monoclinic hafnium(IV) oxide (P2_1/c), point defect Os_Hf, charge 0, spin 1, about C1 symmetry, nucleus: O with 1 Os at 1.94 Å and 2 Hf at 2.06 to 2.17 Å, 1.94 Å from the atom with the most spin | HSE06 hybrid DFT | net p spin on the atom (in its PAW sphere) 0.066 electrons
(OH + H)/Si(100)-(2×1) with one pair on every dimer and all pairs oriented alike along the row, band of the antisymmetric Mo-O stretch of O bonded to Mo (one mode per cell) at the reacting site after the step O-H* + O-MoO2Cl* → (O)2MoO2* + HCl (earlier: MoO2Cl2 binds at O-H and loses Cl as HCl), 1.2 nm² cell | DFT (PBEsol) (remark: not checked against measurements; the product may have lower forms; rough, from few k-points) | infrared intensity (per cell, summed over both in-plane directions) 200 km/mol